gaseous PdI, name: palladium monoiodide / B2GP-PLYP-D3(BJ)//ωB97X-D3(BJ) (remark: not checked against measurements; includes a large, rough spin-orbit shift) / IP_vert: 8.69 eV / adiabatic electron affinity (AEA): 2.36 eV